First-principles data

According to TASK on r²SCAN geometries, Ge (Fd-3m) with Ga on 1.85% of the Ge sites (8.1×10²⁰ cm⁻³) (periodic array of neutral dopants, at the undoped r2SCAN lattice, no spin-orbit coupling, conduction band edge taken at L) (remark: not checked against measurements) has a Fermi level below the valence band edge (undoped host with as many holes in rigid bands) of 0.401 eV and a density of states at the Fermi level (undoped host with as many holes in rigid bands) of 3.4e+21 per eV per cm³. At the HSE06 on r²SCAN geometries level, Ge (Fd-3m) with B on 3.12% of the Ge sites (1.4×10²¹ cm⁻³) (periodic array of neutral dopants, at the undoped r2SCAN lattice, no spin-orbit coupling, conduction band edge taken at L) (remark: not checked against measurements) shows a Fermi level below the valence band edge (undoped host with as many holes in rigid bands) of 0.489 eV and a density of states at the Fermi level (undoped host with as many holes in rigid bands) of 4.7e+21 per eV per cm³. According to r²SCAN, boron-doped silicon (Fd-3m) with a substitutional dopant concentration of 9.2×10²⁰ cm⁻³ (1.85 at.%) (neutral dopants in a periodic supercell, undoped r2SCAN lattice parameters, without SOC) (remark: not checked against measurements) has a Fermi level below the valence band edge (undoped host with as many holes in rigid bands) of 0.286 eV and a density of states at the Fermi level (undoped host with as many holes in rigid bands) of 5.1e+21 per eV per cm³. According to r²SCAN, InAs (F-43m) at a substitutional C doping level of 6.6×10²⁰ cm⁻³ (As-site dopant fraction x = 3.7%) (regular array of uncharged dopant atoms, r2SCAN+rVV10-optimized cell of the undoped host, spin-orbit effects omitted) (remark: not checked against measurements) has a Fermi level below the valence band edge (undoped host with as many holes in jellium) of 0.203 eV. At the HSE06 on r²SCAN geometries level, diamond (Fd-3m) with B on 1.56% of the C sites (2.8×10²¹ cm⁻³) (periodic array of neutral dopants, at the undoped r2SCAN lattice, no spin-orbit coupling) (remark: not checked against measurements) shows a Fermi level below the valence band edge (undoped host with as many holes in rigid bands) of 0.536 eV and a density of states at the Fermi level (undoped host with as many holes in rigid bands) of 8.1e+21 per eV per cm³. At the r²SCAN level, GaAs (F-43m) with Ge on 3.7% of the As sites (8.1×10²⁰ cm⁻³) (periodic array of neutral dopants, at the undoped r2SCAN lattice, no spin-orbit coupling) (remark: not checked against measurements) shows a Fermi level below the valence band edge of 0.250 eV and a Fermi level below the conduction band edge of 1.093 eV. According to LAK on r²SCAN geometries, SiGe (F-43m) with Al on 6.25% of the Si sites (1.5×10²¹ cm⁻³) (ordered alloy, periodic array of neutral dopants, at the undoped r2SCAN lattice, no spin-orbit coupling) (remark: not checked against measurements) has a Fermi level below the valence band edge (undoped host with as many holes in rigid bands) of 0.442 eV and a density of states at the Fermi level (undoped host with as many holes in rigid bands) of 5.6e+21 per eV per cm³. According to TASK on r²SCAN+rVV10 geometries, 2H-MoSe2 (space group P63/mmc) with Ta replacing 3.12% of the Mo atoms (5.0×10²⁰ cm⁻³) (periodically doped bulk layered solid, neutral dopants, cell held at the pristine r2SCAN+rVV10 size and shape, no spin-orbit interaction) (remark: not checked against measurements; the sampled k-points may miss some valleys) has a Fermi level below the valence band edge of 0.217 eV and a Fermi level below the conduction band edge of 1.403 eV.